Computed values

r²SCAN gives the recoil ejection of F from the surface of Cl-passivated Si(100)-2×1 (one Cl on every dimer atom) after Cl-to-F exchange at an areal density of 6.8 nm⁻² (outward normal impulse on an outermost fluorine atom bound to 1 surface silicon atom, 1.18 nm² simulation cell at 0 K) (remark: this method missed its lab check on differences between elements' cohesive energies) an unrelaxed binding energy of F (cost of removal as a neutral atom, all atoms fixed) of 5.72 eV.